Calculated properties

CoZrPa (space group Fddd), (013) facet, non-spin-polarized by r²SCAN → specific surface energy 1.66 J m-2
BaZnAsF (space group P4/nmm) by a search for surface states (r²SCAN) → theoretical surface electronic gap from a semilocal exchange-correlation functional 0.48 eV